Task: estimate the BSE on r²SCAN result for ZnN₂O₂F₄ (#59).
Answer: nitrogen K-edge XANES linear dichroic signal 25.38 Mb and redshift of the first nitrogen K-edge peak from the conduction band onset by the Bethe-Salpeter equation 6.0 eV

Q: What does BSE on r²SCAN give for (NF₃)₂·HF (#5)?
A: The nitrogen K-edge XANES linear dichroic signal is 24.42 Mb and the redshift of the first nitrogen K-edge peak from the conduction band onset by the Bethe-Salpeter equation is 8.9 eV.

Q: What does BSE on r²SCAN give for alpha-N₂O₄?
A: The nitrogen K-edge XANES linear dichroic signal is 0.00 Mb and the redshift of the first nitrogen K-edge peak from the conduction band onset by the Bethe-Salpeter equation is 6.1 eV.

Task: estimate the BSE on r²SCAN result for HfNH (#166).
Answer: nitrogen K-edge XANES linear dichroic signal 1.94 Mb and redshift of the first nitrogen K-edge peak from the conduction band onset by the Bethe-Salpeter equation -0.2 eV